Computed values

r2SCAN+rVV10 run on NdAgNa2I6 [No. 146] finished: hole mass (in the ab plane) = 0.98 m_e, hole mass (along c) = 9.3 m_e
r2SCAN run on ordered Ba0.875Sr0.125TiO3 [No. 107] finished: hole mass (in the ab plane) = 1.1 m_e
r2SCAN+rVV10 run on C14H20N2O10 [P-1] finished: hole mass (at 4° from [1−10]) = 3.8 m_e, hole mass (at 23° from [110]) = 17 m_e
r2SCAN run on DyAl3(BO3)4 [R32] finished: hole mass (in the ab plane) = 30 m_e
r2SCAN+rVV10 run on RbHg3Br7 [C2/m] finished: hole mass (along b) = 1.0 m_e, hole mass (at 7° from [10−1]) = 1.5 m_e, hole mass (at 26° from [101]) = 6.7 m_e
r2SCAN+U run on Na2AgUCl8 [P2/m] finished: hole mass (along [101]) = 1.2 m_e, hole mass (along b) = 3.5 m_e
r2SCAN run on NH4Ge3O8B [No. 2] finished: hole mass (at 7° from the normal to the ab plane) = 13 m_e, hole mass (at 6° from [110]) = 31 m_e
r2SCAN run on Th2CeSr3N6 [No. 12] finished: hole mass (at 13° from a) = 0.91 m_e, hole mass (along b) = 1.1 m_e, hole mass (at 13° from the normal to the ab plane) = 1.4 m_e
r2SCAN run on AgInSe2O8 [No. 148] finished: hole mass (in the ab plane) = 3.0 m_e
r2SCAN+rVV10 run on Cs2Ce2NpS6 [C2/m] finished: hole mass (along b) = 20 m_e, hole mass (along a) = 20 m_e
r2SCAN+rVV10 run on Mg2K2Se2S [No. 12] finished: hole mass (along b) = 0.78 m_e, hole mass (at 6° from the normal to the bc plane) = 7.0 m_e, hole mass (at 6° from c) = 16 m_e
r2SCAN+rVV10 run on Cs3AgSe2 [R-3c] finished: hole mass (in the ab plane) = 2.8 m_e, hole mass (along c) = 2.8 m_e
r2SCAN+rVV10 run on In2Sr2BaAs4 [No. 12] finished: hole mass (at 27° from the normal to the ab plane) = 0.27 m_e, hole mass (at 6° from [10−1]) = 0.54 m_e, hole mass (along b) = 0.61 m_e
r2SCAN+rVV10 run on AgLi2AsSe4 [No. 82] finished: hole mass (in the ab plane) = 1.3 m_e, hole mass (along c) = 1.4 m_e
r2SCAN+rVV10 run on TlCeAlS4 [P21/m] finished: hole mass (along b) = 0.28 m_e, hole mass (along a) = 1.3 m_e, hole mass (normal to the ab plane) = 7.5 m_e
r2SCAN run on AgYOS [No. 166] finished: hole mass (in the ab plane) = 1.1 m_e, hole mass (along c) = 6.4 m_e
r2SCAN+rVV10 run on AgRb6Cl5 [No. 12] finished: hole mass (at 15° from [10−1]) = 8.5 m_e, hole mass (along b) = 9.3 m_e, hole mass (at 15° from [101]) = 11 m_e
r2SCAN run on CaPO3 [P21/c] finished: hole mass (at 27° from [101]) = 0.84 m_e, hole mass (along b) = 4.5 m_e, hole mass (at 7° from [10−1]) = 40 m_e
r2SCAN run on Ac4O2Se3F2 [P-3m1] finished: hole mass (in the ab plane) = 1.3 m_e, hole mass (along c) = 4.6 m_e
r2SCAN+rVV10 run on C18H11F [No. 4] finished: hole mass (along a) = 4.3 m_e, hole mass (along b) = 5.3 m_e
r2SCAN+rVV10 run on C6H6N2O2 [No. 14] finished: hole mass (at 11° from a) = 3.4 m_e, hole mass (along b) = 5.0 m_e, hole mass (at 11° from the normal to the ab plane) = 6.8 m_e
r2SCAN run on Ga2Pr4O9 [No. 14] finished: hole mass (along a) = 8.4 m_e, hole mass (along b) = 11 m_e, hole mass (normal to the ab plane) = 14 m_e
r2SCAN run on InScO3 [No. 62] finished: hole mass (along a) = 0.94 m_e, hole mass (along c) = 3.0 m_e, hole mass (along b) = 3.8 m_e
r2SCAN+U run on tetragonal FeBiO3 finished: hole mass (in the ab plane) = 0.64 m_e, hole mass (along c) = 7.0 m_e
r2SCAN+rVV10 run on AcNa3S3 [No. 148] finished: hole mass (in the ab plane) = 6.7 m_e, hole mass (along c) = 1.8 m_e
r2SCAN+rVV10 run on KNH2 [No. 11] finished: hole mass (along a) = 0.78 m_e, hole mass (along b) = 3.6 m_e
r2SCAN+rVV10 run on C4H8CuF2N2O2 [P21/c] finished: hole mass (along a) = 1.1 m_e
r2SCAN run on Ag2Nb4O7(SeO3)4 [P-1] finished: hole mass (at 4° from [01−1]) = 6.2 m_e, hole mass (at 5° from the normal to the bc plane) = 10 m_e
r2SCAN run on TaSbO4 [No. 2] finished: hole mass (at 8° from [101]) = 0.93 m_e, hole mass (at 7° from the normal to the ac plane) = 3.2 m_e, hole mass (at 22° from [10−1]) = 5.6 m_e
r2SCAN run on RbMoO2(AsO4) [Fddd] finished: hole mass (along c) = 8.4 m_e, hole mass (along b) = 11 m_e, hole mass (along a) = 14 m_e
r2SCAN+rVV10 run on Na4PmTb3Te8 [R-3m] finished: hole mass (in the ab plane) = 0.38 m_e, hole mass (along c) = 2.2 m_e
r2SCAN+U run on monoclinic Mo5UO16 finished: hole mass (at 6° from a) = 3.0 m_e, hole mass (at 6° from the normal to the ab plane) = 14 m_e